Task: estimate the PET-MAD-S 1.6 (machine-learned potential) result for InCuY4(1 0 0) (space group No. 11) (film 10.4 angstroms in thickness).
Answer: surface formation energy 1.03 J m-2

Q: What does HSE give for the (10-10) surface of Sc3IrRh2Sn3 (space group P-62m) (12.8 Å film) (remark: doubtful: it includes the strain energy of another functional's geometry)?
A: The surface formation energy is 1.48 J m-2.

Task: estimate the GGA-PBEsol result for MnWTa2(1 1 0) (space group No. 123) (film 6.6 angstroms in thickness).
Answer: surface formation energy 3.21 J m-2

Q: What does PET-MAD-S 1.6 (machine-learned potential) give for MgCs2Cl4(1 0 0) (space group No. 139) (film 12.6 angstroms in thickness)?
A: The surface formation energy is 0.24 J m-2.

Q: What does LDA give for GaCuPt2(1 0 0) (space group No. 139) (film 4.0 angstroms in thickness) (remark: doubtful: it includes the strain energy of another functional's geometry)?
A: The surface formation energy is 2.28 J m-2.

Task: estimate the SevenNet-0 (machine-learned potential) result for the (010) surface of Mg2HfZr3N6 (space group C2/m) (9.5 Å film).
Answer: surface formation energy 1.63 J m-2

Task: estimate the GGA-PBEsol result for W3V3N4(1 1 0) (space group No. 99) (film 6.1 angstroms in thickness).
Answer: surface formation energy 1.92 J m-2

Task: estimate the r²SCAN result for InAg8Au2(1 1 0) (space group No. 12) (film 7.9 angstroms in thickness).
Answer: surface formation energy 1.03 J m-2